Simulation summary

When the proton-transfer transition state of the gas-phase ligand exchange GaF3 + CH3C(O)OH → Ga(CH3C(O)O)F2 + HF (singlet PES) is calculated with ωB97X-D3(BJ), the length of the forming H–F bond is 0.96 Å and the MBO of the forming H–F bond is 0.87.